SiI2 adsorbed on Ru/Si-terminated CsCl-type RuSi(110) by RPBE//rev-vdW-DF2 (remark: the same calculation in rev-vdW-DF2 missed its lab check; some starts fell apart, so it may be short-lived) -> binding energy to the surface (negative if bound) -1.45 eV, energy of formation from HI(g), SiH$_{4}$(g) and H$_{2}$(g) -1.48 eV
bare monoclinic HfO2(001), etch step *HfF2 + HF(g) → *HfF2-F + H (on 1 O) (HF splitting its H-F bond; once the site has reacted with 2 HF), 1.06 nm² cell by rev-vdW-DF2//r2SCAN+rVV10 (remark: not checked against measurements; the surface is metastable, as it has a lower form) -> ΔE$_{ads}$ before reaction (negative if bound) -0.48 eV
cleavage of the Si–O bond by HCl in water for the SiF$_{3}$-OSi(OH)$_{3}$ cluster model of SiO$_{2}$, associative reaction path, 1 M etchant as a preformed complex, 3 added explicit waters by PBE0-D3(BJ)/SMD//B3LYP-D4 (remark: this method missed its lab check) -> free energy of the pre-reaction complex with respect to the isolated reactants at 25 °C 13.0 kJ mol⁻¹, Gibbs energy of the first transition state relative to the separated reactants (Si-Cl forms and Si-O forms, 25 °C) 78.3 kJ/mol, relative Gibbs energy of intermediate 1 (adduct, 25 °C, separated reactants = 0) 57.9 kJ mol⁻¹, relative free energy at 25 °C of the adduct formed as the second intermediate, with the sum of the isolated reactants set to zero 57.3 kJ mol⁻¹, free energy at 25 °C of the third activated complex (cleavage of the Si-O bond) with the separated reactants taken as zero 74.7 kJ mol⁻¹, free energy of the product complex with respect to the isolated reactants at 25 °C 59.8 kJ mol⁻¹
dissociation of adsorbed SiN into adsorbed N and Si on Si-terminated tetragonal WSi$_{2}$(112) by RPBE//rev-vdW-DF2 (remark: the surface itself rearranges; the saddle has no imaginary mode on a rigid slab) -> activation energy from the adsorbed reactant 0.49 eV
reaction Ti(N(CH3)2)3(Cp)* → Ti(CH3NCH2)(N(CH3)2)2(Cp)* + H* on Al-terminated Al3Ti(110) by harmonic transition-state theory on optB88-vdW//rev-vdW-DF2 (remark: the same calculation in rev-vdW-DF2 missed its lab check on barriers) -> log₁₀ of the forward rate constant k$_{f}$ (s⁻¹) at 200 °C 0.3, log₁₀ of the forward rate constant k$_{f}$ (s⁻¹) at 300 °C 2.4, log₁₀ of the forward rate constant k$_{f}$ (s⁻¹) at 400 °C 3.8, log10(k$_{rev}$/s⁻¹) at 300 °C, per site at unit coverages 6.1, log10 of the reactive sticking coefficient at 300 °C -7.8
m-HfO$_{2}$(001) on a-SiO$_{2}$, Si atom (bonded to 4 O at 1.60 to 1.65 Å; 6.7 Å into the amorphous SiO2 from the interface) in a stack by r2SCAN ΔSCF on HSE06 geometries (remark: atoms' shifts narrowly missed their lab check; one small model of the interface; the frozen core made Si's shifts 12% too large in test molecules) -> E$_{B}$ − ⟨E$_{B}$⟩ for Si 2p (average taken inside the amorphous SiO$_{2}$) 0.03 eV
AlBrI2 adsorbed on Al-terminated Al3Ta(110) by detailed balance with unit sticking on r2SCAN+rVV10//rev-vdW-DF2 (remark: the same calculation in rev-vdW-DF2 missed its lab check on binding energies) -> log10 k$_{des}$ (s⁻¹) at 200 °C -10.4, log10 k$_{des}$ (s⁻¹) at 300 °C -5.5, log10 k$_{des}$ (s⁻¹) at 400 °C -2.2
InGaZnO$_{4}$ (amorphous, low density, 5.24 g/cm³), O atom (neighbours Ga at 1.83 Å (which has 4 O), Ga at 1.86 Å (5 O), Zn at 1.95 Å (3 O)), pristine structure from quench run 3, 1 eV line broadening, absolute energy scale set by the measured peak of ZnO by r2SCAN with a full core hole (remark: not checked against measurements; a learned potential made the glass) -> σ$_{abs}$ at the only O K-edge peak 1.21 Mb
gaseous VH2⁻, quintet, anion of: vanadium dihydride by B2GP-PLYP-D3(BJ)//ωB97X-D3(BJ) -> triplet–quintet electronic energy gap, E(triplet) − E(quintet) 0.60 eV
α-cristobalite SiO$_{2}$(101) with 4.9 single Si-OH groups per nm², reaction O-H* + HfCp(NMe2)3 → O-Hf(C5H5)(NMe2)2* + HNMe2 (first ligand exchange), surface cell area 1.63 nm² by HSE06-D3(BJ)//r2SCAN+rVV10 (remark: r2SCAN+rVV10 missed its lab check on barriers; a lower path may exist) -> activation barrier relative to the adsorbed state 0.10 eV, transition state energy with respect to the isolated reactants -1.07 eV, reverse barrier height with respect to the products in their adsorbed state 1.19 eV, overall activation energy, largest rise from any state to a later one, with desorption included 0.58 eV
copper dialuminide (I4/mcm), oxygen interstitial, O absorbed from O$_{2}$ gas into its preferred site, coordinated to 4 Al by PBEsol on rescaled r2SCAN geometries (remark: not checked against measurements) -> solution energy E$_{sol}$ excluding zero-point energy -3.75 eV, ZPE-corrected solution energy (ZPE from r2SCAN) -3.72 eV
the gas-phase reaction WCl5(NEtMe) → WCl5 + NEtMe by a collision-limit estimate on PBE0-D3(BJ) (remark: not checked against measurements; spin-orbit coupling is treated only roughly) -> common logarithm of an upper bound on the high-pressure-limit rate constant in s⁻¹ at 200 °C -1.8, common logarithm of an upper bound on the high-pressure-limit rate constant in s⁻¹ at 300 °C 1.9, common logarithm of an upper bound on the high-pressure-limit rate constant in s⁻¹ at 400 °C 4.5
dissociation of adsorbed RuH$_{2}$(PF$_{3}$)$_{4}$ to adsorbed RuH$_{2}$(PF$_{3}$)$_{3}$ and PF$_{3}$ on the Ru(0001) surface with CO preadsorbed at a coverage of 5.7 nm⁻², 1.59 nm² surface supercell by harmonic transition-state theory on RPBE//rev-vdW-DF2 (remark: further bonds break past the saddle) -> log10(k$_{rev}$/s⁻¹) at 300 °C, per site at unit coverages -8.2, log10 of the unblocked reaction probability per gas-surface encounter at 300 °C (no blocking by the layer) -24.3
gas-phase dissociation IrCp(CO)(py)⁺ → IrCp(CO)⁺ + pyridine, py: pyridine by ωB97M-V//ωB97X-D3(BJ) (remark: not checked against measurements) -> ΔE of dissociation at 0 K 2.84 eV
amorphous Si$_{3}$N$_{4}$ surface with 4.3 NH$_{2}$ nm⁻² and 4.3 NH nm⁻², reaction Hthd → thd* + H* (by O-H scission, opening one of the surface's Si-N bonds; Hthd = 2,2,6,6-tetramethyl-3,5-heptanedione (enol)), surface cell area 2.33 nm², p = 10 Pa by transition-state theory on optB88-vdW//r2SCAN+rVV10 (remark: r2SCAN+rVV10 missed its lab check on sticking probabilities; its edge-sharing tetrahedra may be unusually reactive; one patch of a glass that a learned potential made; the slab has a lower form; with estimated vibrations) -> log10[k(250 °C)/s⁻¹] for the adsorbed precursor state reacting 6.8
beta-gallium oxide (C2/m), arsenic on the oxygen site, O site, CN = 3 (Ga), d$_{avg}$ = 1.87 Å, M = 1 μB (q = +2), 0 μB (q = +1), metastable at q = +2 by r²SCAN (remark: one charge is never the lowest (negative U); the host also self-traps holes; such energies were too low in their lab check) -> optical ionization energy (vertical) for hole detrapping from charge +2 1.54 eV